Computed values

TASK predicts that the (0001) surface plane of Au2 Ga2 Zn1 in P-3m1 (film thickness 15.8 Å) has a density of electronic states g(E) within roughly 0.2 eV on either side of the Fermi level of 0.281 states/eV per atom.

MS-B86bl gives Ag1 Al2 Mn1 in P4/mmm a density of electronic states g(E) within roughly 0.2 eV on either side of the Fermi level of 0.379 states/eV per atom, a mean Fermi velocity ⟨vF⟩ of 5.486 10⁵ m/s, a spin polarization near EF of 12.90 % and a maximum atom-resolved spin moment of 2.656 μB.

r²SCAN predicts that Ni2Cu2Al3 in R3m has a density of electronic states g(E) within roughly 0.2 eV on either side of the Fermi level of 0.502 states/eV per atom.

PBEsol gives CeAl2Ge2 in P-3m1 a density of electronic states g(E) within roughly 0.2 eV on either side of the Fermi level of 1.617 states/eV per atom, a spin polarization near EF of 67.60 % and a maximum atom-resolved spin moment of 0.750 μB.

PBEsol predicts that the (001) surface plane of Ca2 Fe1 N2 in C2/m (film thickness 5.6 Å) (remark: not the ground state) has a density of electronic states g(E) within roughly 0.2 eV on either side of the Fermi level of 0.536 states/eV per atom, a spin polarization near EF of 60.75 % and a maximum atom-resolved spin moment of 1.346 μB.

r²SCAN+rVV10 gives Al1 C1 Nb1 in P4/nmm a density of electronic states g(E) within roughly 0.2 eV on either side of the Fermi level of 0.453 states/eV per atom.

r²SCAN gives the (110) surface of Zr3Au2In in P4/mmm (8.7 Å film) a density of electronic states g(E) within roughly 0.2 eV on either side of the Fermi level of 1.006 states/eV per atom.

HSE06 gives the (11-20) surface plane of Al1 C1 Nb1 Zr1 in P-6m2 (film thickness 4.8 Å) a density of electronic states g(E) within roughly 0.2 eV on either side of the Fermi level of 0.398 states/eV per atom.

r²SCAN+SOC predicts that the (110) surface of La8Zn in I4/mmm (15.1 Å film) (remark: doubtful) has a density of electronic states g(E) within roughly 0.2 eV on either side of the Fermi level of 1.305 states/eV per atom.

r²SCAN predicts that the (001) surface plane of Ge2 Nb1 Sc2 Ta1 in P-4m2 (film thickness 22.1 Å) has a density of electronic states g(E) within roughly 0.2 eV on either side of the Fermi level of 0.832 states/eV per atom.

HSEsol predicts that the (101) surface plane of Au1 In4 Rh1 in P4/mmm (film thickness 11.1 Å) has a density of electronic states g(E) within roughly 0.2 eV on either side of the Fermi level of 0.420 states/eV per atom.

r²SCAN gives the (100) surface plane of Al1 Ti5 Zn2 in I4/mmm (film thickness 7.9 Å) a density of electronic states g(E) within roughly 0.2 eV on either side of the Fermi level of 1.014 states/eV per atom.

WC predicts that the (11-20) surface plane of Ag1 C2 Ga1 V4 in P-6m2 (film thickness 5.8 Å) has a density of electronic states g(E) within roughly 0.2 eV on either side of the Fermi level of 0.782 states/eV per atom.

PBEsol predicts that the (110) surface of Sc4Rh3Cu in P4/mmm (11.2 Å film) has a density of electronic states g(E) within roughly 0.2 eV on either side of the Fermi level of 0.709 states/eV per atom.

r²SCAN predicts that the (110) surface plane of Ge1 Pt1 Rh1 in F-43m (film thickness 8.1 Å) has a density of electronic states g(E) within roughly 0.2 eV on either side of the Fermi level of 0.476 states/eV per atom.

HSE06 predicts that the (010) surface plane of Ir1 P1 Zr2 in P2₁/m (film thickness 3.8 Å) has a density of electronic states g(E) within roughly 0.2 eV on either side of the Fermi level of 0.561 states/eV per atom.

r²SCAN gives Ce2Pd2In in P4/mbm a density of electronic states g(E) within roughly 0.2 eV on either side of the Fermi level of 1.431 states/eV per atom and a maximum atom-resolved spin moment of 0.760 μB.

LDA predicts that In1 Sc1 Zr4 in Cmmm has a density of electronic states g(E) within roughly 0.2 eV on either side of the Fermi level of 1.180 states/eV per atom.

LDA predicts that the (110) surface plane of Au1 Ir1 Ti4 in P4/mmm (film thickness 8.6 Å) has a density of electronic states g(E) within roughly 0.2 eV on either side of the Fermi level of 1.246 states/eV per atom.

HSE06 predicts that the (110) surface plane of Mg1 Sc1 Y2 in P4mm (film thickness 14.9 Å) has a density of electronic states g(E) within roughly 0.2 eV on either side of the Fermi level of 1.108 states/eV per atom.

PBEsol gives D022 VPd3 in I4/mmm (remark: not the ground state) a density of electronic states g(E) within roughly 0.2 eV on either side of the Fermi level of 0.837 states/eV per atom, a mean Fermi velocity ⟨vF⟩ of 2.919 10⁵ m/s, a spin polarization near EF of 21.63 % and a maximum atom-resolved spin moment of 0.359 μB.

r²SCAN gives a (110) film of Sc2NiAl (about 9 Å thick, with In for the outermost Al) a density of electronic states g(E) within roughly 0.2 eV on either side of the Fermi level of 0.743 states/eV per atom.

HSE03 predicts that the (110) surface plane of N5 Ti1 Zr4 in I4/m (film thickness 20.1 Å) has a density of electronic states g(E) within roughly 0.2 eV on either side of the Fermi level of 0.367 states/eV per atom.

r²SCAN+SOC predicts that the (110) surface plane of Pd2 Rh1 V2 in I4/mmm (film thickness 7.6 Å) has a density of electronic states g(E) within roughly 0.2 eV on either side of the Fermi level of 1.062 states/eV per atom.

r²SCAN gives Se4 Sn3 in C2/m a density of electronic states g(E) within roughly 0.2 eV on either side of the Fermi level of 0.383 states/eV per atom.

HSE06 predicts that the (100) surface of Ba2CuN2 in I4/mmm (4.0 Å film) has a density of electronic states g(E) within roughly 0.2 eV on either side of the Fermi level of 0.274 states/eV per atom.

BEEF-vdW predicts that the (100) surface plane of Ta5 Ti2 in I4/mmm (film thickness 8.2 Å) has a density of electronic states g(E) within roughly 0.2 eV on either side of the Fermi level of 1.226 states/eV per atom.

TASK gives a film, in (0001) orientation, of Li (slab thickness of about 15 Å) a density of electronic states g(E) within roughly 0.2 eV on either side of the Fermi level of 0.441 states/eV per atom.

r²SCAN gives Pd1 Sc6 Si2 in P-62m a density of electronic states g(E) within roughly 0.2 eV on either side of the Fermi level of 1.430 states/eV per atom.

LDA predicts that the (100) surface plane of Cd4 Hg1 O5 in C2/m (film thickness 19.3 Å) has a density of electronic states g(E) within roughly 0.2 eV on either side of the Fermi level of 0.109 states/eV per atom.

HSE06 predicts that the (110) surface plane of Au2 Mg1 Sn1 in Fm-3m (film thickness 9.5 Å) has a density of electronic states g(E) within roughly 0.2 eV on either side of the Fermi level of 0.304 states/eV per atom.

PBEsol gives the (110) surface plane of O1 Pd1 Sc3 in Cmcm (film thickness 6.4 Å) a density of electronic states g(E) within roughly 0.2 eV on either side of the Fermi level of 0.816 states/eV per atom.